First-principles data

| compound | symmetry | case | method | remark | result |
|---|---|---|---|---|---|
| Ti2N | P42/mnm | Pt on N's site | DFT (r2SCAN) | - | Pt site moment, m(Pt) 0.0 μ_B; relaxation volume 17.0 Å^3; shortest platinum-titanium distance 2.20 Å |
| hexagonal Ti$_5$Si$_3$ | P6$_3$/mcm | platinum-on-silicon substitution | DFT (r2SCAN) | a lower electronic state may exist | Pt site moment, m(Pt) 0.0 μ_B; relaxation volume 3.7 Å^3; shortest platinum-titanium distance 2.63 Å; shortest platinum-silicon distance 2.94 Å |